{"formula": "Ta3Sn", "sg": "Pm-3n", "case": "-1% uniaxial strain along [111]", "xc": "TPSS", "D(E) averaged from about 0.2 eV below to about 0.2 eV above EF [states/eV per atom]": 1.166}
{"formula": "PtCaN", "sg": "No. 131", "case": "(110) plane strained biaxially by +3%", "xc": "r²SCAN+SOC", "D(E) averaged from about 0.2 eV below to about 0.2 eV above EF [states/eV per atom]": 0.287, "energy difference ΔE with respect to the unstrained lattice [meV atom⁻¹]": 10.21, "mean in-plane stress σ∥ (positive = tensile) [GPa]": 3.117}
{"formula": "CuMoTi2", "sg": "No. 225", "xc": "v2-sregTM", "D(E) averaged from about 0.2 eV below to about 0.2 eV above EF [states/eV per atom]": 0.794, "avg. Fermi velocity vF [10⁵ m/s]": 3.615}
{"formula": "GaGeSb", "sg": "No. 166", "xc": "r²SCAN", "D(E) averaged from about 0.2 eV below to about 0.2 eV above EF [states/eV per atom]": 0.061}
{"formula": "PbSnIn2", "sg": "No. 119", "case": "uniaxial [010] strain of -2%", "xc": "r²SCAN+rVV10", "D(E) averaged from about 0.2 eV below to about 0.2 eV above EF [states/eV per atom]": 0.505, "energy difference ΔE with respect to the unstrained lattice [meV atom⁻¹]": 0.880, "uniaxial stress σ (positive in tension) [GPa]": -0.459}
{"formula": "CaMg2Al2", "sg": "I4/mmm", "xc": "LAK", "D(E) averaged from about 0.2 eV below to about 0.2 eV above EF [states/eV per atom]": 0.418}
{"formula": "Ag2Zr", "sg": "No. 139", "case": "with the lattice vectors of YAg2", "xc": "rVV10", "D(E) averaged from about 0.2 eV below to about 0.2 eV above EF [states/eV per atom]": 0.664, "avg. Fermi velocity vF [10⁵ m/s]": 2.103}
{"formula": "Ni2Ta5", "sg": "No. 139", "case": "with the lattice vectors of Ta5Pd2", "xc": "GGA-PBEsol", "D(E) averaged from about 0.2 eV below to about 0.2 eV above EF [states/eV per atom]": 1.006}
{"formula": "WAs2", "sg": "No. 12", "case": "(001) plane strained biaxially by +1%", "xc": "SCAN", "D(E) averaged from about 0.2 eV below to about 0.2 eV above EF [states/eV per atom]": 0.374}
{"formula": "rhombohedral FeLaO3", "experiment": "FeLaO3 (Pnma): ordered moment 4.6 μB (for Fe)", "xc": "BEEF-vdW", "D(E) averaged from about 0.2 eV below to about 0.2 eV above EF [states/eV per atom]": 0.602, "near-EF spin polarization [%]": -50.25, "highest spin moment of any atom [μB]": 3.028}
{"formula": "IrTi2Si5", "sg": "No. 21", "case": "with the lattice vectors of Ti2IrAl5", "xc": "GGA-PBEsol", "D(E) averaged from about 0.2 eV below to about 0.2 eV above EF [states/eV per atom]": 0.553}
{"formula": "LuCoIrGe2", "sg": "I-4m2", "xc": "PBEsol+SOC", "D(E) averaged from about 0.2 eV below to about 0.2 eV above EF [states/eV per atom]": 0.439}
{"formula": "TiIrRhCd", "sg": "I-4m2", "case": "on the lattice of TiIrRhIn", "xc": "r²SCAN", "D(E) averaged from about 0.2 eV below to about 0.2 eV above EF [states/eV per atom]": 0.407, "avg. Fermi velocity vF [10⁵ m/s]": 5.944}
{"formula": "InPd2Au", "sg": "No. 123", "xc": "r²SCAN", "D(E) averaged from about 0.2 eV below to about 0.2 eV above EF [states/eV per atom]": 0.186, "avg. Fermi velocity vF [10⁵ m/s]": 6.420, "Drude plasma energy ħω_p averaged over directions [eV]": 4.011, "ωp (basal plane) [eV]": 3.642, "free-carrier plasma energy in the c direction [eV]": 4.661, "orientation-averaged ρλ product [10⁻¹⁶ Ω m²]": 24.29}
{"formula": "Al5PtTi2", "sg": "No. 65", "xc": "MS2", "D(E) averaged from about 0.2 eV below to about 0.2 eV above EF [states/eV per atom]": 0.376}
{"formula": "PtNb5", "sg": "No. 65", "xc": "rev-vdW-DF2", "D(E) averaged from about 0.2 eV below to about 0.2 eV above EF [states/eV per atom]": 0.782}
{"formula": "Al3Zr", "sg": "No. 221", "case": "under 12 GPa", "xc": "r²SCAN", "D(E) averaged from about 0.2 eV below to about 0.2 eV above EF [states/eV per atom]": 0.387, "avg. Fermi velocity vF [10⁵ m/s]": 8.147}
{"formula": "NbO2At", "sg": "No. 63", "xc": "r²SCAN+D3(BJ)", "D(E) averaged from about 0.2 eV below to about 0.2 eV above EF [states/eV per atom]": 0.069}
{"formula": "η-Ti3N2", "case": "under 5 GPa", "xc": "mBEEF", "D(E) averaged from about 0.2 eV below to about 0.2 eV above EF [states/eV per atom]": 0.351}
{"formula": "W4MoAl", "sg": "P4/mmm", "xc": "OFR2", "D(E) averaged from about 0.2 eV below to about 0.2 eV above EF [states/eV per atom]": 1.064}
{"formula": "MoPt", "sg": "Pmma", "case": "-0.5% uniaxial strain along [001]", "xc": "LAK", "D(E) averaged from about 0.2 eV below to about 0.2 eV above EF [states/eV per atom]": 0.603, "avg. Fermi velocity vF [10⁵ m/s]": 4.297, "energy difference ΔE with respect to the unstrained lattice [meV atom⁻¹]": 0.539, "uniaxial stress σ (positive in tension) [GPa]": -1.998}
{"formula": "Ni4PdPt", "sg": "No. 216", "case": "with the lattice vectors of MnPdNi4", "xc": "PBEsol+SOC", "D(E) averaged from about 0.2 eV below to about 0.2 eV above EF [states/eV per atom]": 1.699, "highest spin moment of any atom [μB]": 0.614, "maximum magnitude of the site-projected orbital moment [μB]": 0.141}
{"formula": "RhCu3", "sg": "No. 194", "xc": "r²SCAN", "D(E) averaged from about 0.2 eV below to about 0.2 eV above EF [states/eV per atom]": 0.768}
{"formula": "V2W", "sg": "C2/m", "xc": "HSE", "D(E) averaged from about 0.2 eV below to about 0.2 eV above EF [states/eV per atom]": 0.833}
{"formula": "Al4RhCaSi2", "sg": "No. 123", "case": "with the lattice vectors of SrRhAl4Si2", "xc": "MS2", "D(E) averaged from about 0.2 eV below to about 0.2 eV above EF [states/eV per atom]": 0.214}
{"formula": "AlInPSb", "sg": "No. 11", "xc": "r²SCAN", "D(E) averaged from about 0.2 eV below to about 0.2 eV above EF [states/eV per atom]": 0.291}
{"formula": "NbTaMo2C4", "sg": "No. 47", "xc": "GGA-PBEsol", "D(E) averaged from about 0.2 eV below to about 0.2 eV above EF [states/eV per atom]": 0.467, "G_VRH [GPa]": 202.6, "aggregate Young's modulus Y (VRH) [GPa]": 507.6, "VRH Poisson's ratio": 0.253, "vL (polycrystal) [km/s]": 7.790, "polycrystalline transverse sound velocity [km/s]": 4.481}
{"formula": "Ti3S2Se4", "sg": "No. 164", "xc": "rVV10", "D(E) averaged from about 0.2 eV below to about 0.2 eV above EF [states/eV per atom]": 0.297}
{"formula": "Al3PdIr2", "sg": "No. 123", "xc": "vdW-DF3-opt2", "D(E) averaged from about 0.2 eV below to about 0.2 eV above EF [states/eV per atom]": 0.189}
{"formula": "MoCr2Nb2Ta", "sg": "No. 65", "xc": "HSE", "D(E) averaged from about 0.2 eV below to about 0.2 eV above EF [states/eV per atom]": 0.593}
{"formula": "CuTi2C", "sg": "No. 194", "xc": "WC", "D(E) averaged from about 0.2 eV below to about 0.2 eV above EF [states/eV per atom]": 0.970}
{"formula": "BaSrCuAs2", "sg": "Cmc21", "xc": "r²SCAN", "remark": "doubtful: it relaxed to a cell whose proportions differ from the given one's by over 8%", "D(E) averaged from about 0.2 eV below to about 0.2 eV above EF [states/eV per atom]": 0.593}